- rhombohedral Sn₄Ni₃Ru in R3: PET-OMat-S (machine-learned potential) atomic volume 16.7 Å³/atom
- hexagonal GaBNAs in P6̄m2: r2SCAN+D3(BJ) calculated energy band gap 0.29 eV
- Ag2Nb3S6Te in Amm2, -3% biaxial strain in the (001) plane: r2SCAN meta-GGA calculated energy band gap 0.00 eV
- tetragonal ZnPb₂SeTe₂ in I4mm: r2SCAN meta-GGA atomic volume 29.7 Å³/atom
- hexagonal Fe₃Mn₃Ge₂ in P6̄m2, under uniaxial strain of -4.5% in the [0001] direction: DFT (PBE) DOS near E_F (about ±0.2 eV) 0.674 states/eV per atom, spin polarization near E_F 21.23 %, largest local magnetic moment (spin contribution) 1.919 μ_B
- tetragonal Tl₃BrI₂ in P4/mmm: PET-OMAD-S (machine-learned potential) atomic volume 33.5 Å³/atom
- trigonal CrNbW₂N₄ in P3m1, under biaxial strain of -2% in the (0001) plane: r2SCAN meta-GGA calculated energy band gap 0.00 eV
- hexagonal NbScN₂Br₂ in P6̄m2: MACE-MPA-0 (machine-learned potential) E_form -0.82 eV per atom
- HfVSe4, sheet: DFT-LDA vacuum work function 5.65 eV
- AlB2-type NbB2 in P6/mmm: DFT (PBEsol) atomic volume 9.1 Å³/atom
- monoclinic SrC₂N₂Se₂ in C2/c: optB88-vdW (remark: doubtful: it includes the strain energy of another functional's geometry) E_form -0.43 eV per atom
- Mg4VN4 in P-43m, -1.2% biaxial strain in the (001) plane: r2SCAN+rVV10 net spin moment 0.11 μ_B/atom